Simulation summary

Compound, Functional, Length of the newly formed Ga–S bond in the first product [Å], Mayer bond index for the Ga-S bond formed in the first product, Hirshfeld charge of Ga in the first product [e], "H-C distance (new bond, second product) [Å]", H–C Mayer bond order in the second product (new bond)
gas-phase reaction Ga(CH3)3 + CH3SH → Ga(CH3S)(CH3)2 + CH4, ωB97X-D3(BJ), 2.20, 1.16, 0.46, 1.10, 1.00